Simulation summary

Compound; Case; Method; Remark; Result
Ti(N(CH3)2)Cl2 adsorbed on the Si/Ti-terminated Ti5Si3(0001) surface; -; r²SCAN+rVV10//rev-vdW-DF2; "the same calculation in rev-vdW-DF2 missed its lab check; run without spin, with rev-vdW-DF2's change with spin added; the program warned about an electronic state"; ΔE_f (vs. Ti(s), CH4(g), NH3(g), HCl(g), H2(g)) -4.66 eV
amorphous Ga2O3; "Ga atom (bonded to 5 O; 2.81 Å from the defect) at interstitial H (charge -1; as H on metal; nearest metals Ga at 1.7 Å, Ga at 1.9 Å, Ga at 2.8 Å, Ga at 3.2 Å and Ga at 3.3 Å)"; r2SCAN; "not checked against measurements; a learned potential made the glass; usually not the lowest form at this charge; without the cell's charged background, about 0.2 eV higher per unit of positive charge; with the core hole its sign may differ"; "initial-state Ga 1s core-level binding energy shift relative to the Ga average in the defect-free film 0.05 eV; initial-state Ga 1s core-level binding energy shift relative to the same atom in the defect-free structure -0.23 eV"